DFT results

At the r2SCAN+rVV10 level, a Br atom (in Br2Sb; bonded to Sb; one of 2 alike) of the adsorbed product of the step O-H* + SbBr3 → O-SbBr2* + HBr on low-cristobalite SiO2 (101) facet terminated by single silanols at 4.9/nm² (coverage 0.61 per nm²) (remark: the product may have lower forms) shows a bromine–antimony bond length of 2.52 Å and a vertical distance above the highest heavy atom of the adsorbate-free surface of 2.2 Å.